DFT results

BEEF-vdW (VASP, free layers: 3, k points: 12, layers: 6) predicts that oxygen on a monolayer of Rh on Os(0001) at +3% strain has an adsorption energy E_ads of O at 1/4 monolayer of -1.82 eV and a Φ(1/4 ML) − Φ(clean) of 0.49 eV. PET-MAD (a learned potential) gives the O/Ru(1 ML)/Rh/Ru(0001) system subjected to -1% strain an adsorption energy E_ads of O at 1/4 monolayer of -3.76 eV, a differential O adsorption energy from 1/4 to 1/2 ML of -3.45 eV, a differential O adsorption energy from 1/2 to 1 ML of -2.51 eV and a wavenumber of the perpendicular mode of adsorbed O at 1/4 ML of 531 cm-1.